formula	symmetry	system	method	result
trigonal NbN (niobium nitride)	P-3m1, trigonal	-	r2SCAN	average DOS within approximately ±0.4 eV of the Fermi level 0.308 states/eV per atom
post-perovskite CaIrO3	-	N_O (5-fold site), substituted fraction x = 1/18	PBEsol	average DOS within approximately ±0.4 eV of the Fermi level 0.487 states/eV per atom; DOS spin polarization near E_F -3.59 %; net spin magnetisation per cell 1.855 μ_B; max. atomic spin moment m_s 0.257 μ_B
Fe3CoPdNi	Amm2	(010) surface, 5.6 Å film	r2SCAN+rVV10	net magnetic moment μ 2.03 μ_B/atom
delta-NbNi3	-	(100)-oriented surface, 8.4 Å thick film	r2SCAN	⟨d_NN⟩ 2.493 angstrom; vertical distance between the film's topmost and bottommost nuclei 6.276 angstrom; separation of the closest pair of atoms 2.420 angstrom